* hydroxylated α-cristobalite SiO₂(101) (single silanols, 4.9 OH/nm²), band of the Hf-O stretch of O bonded to Hf and Ta (one mode per cell) at the reacting site after the step Ta-O-H* + HfCl4 → Ta-O-HfCl3* + HCl (earlier: TaCl5 binds at O-H and loses Cl as HCl, then H2O replaces the grafted group's Cl with OH, releasing HCl (four times)), in-plane cell area of 1.6 nm²: rev-vdW-DF2 (remark: such values missed their lab check in r2SCAN+rVV10; the product may have lower forms) vibrational frequency in the harmonic approximation 599 cm⁻¹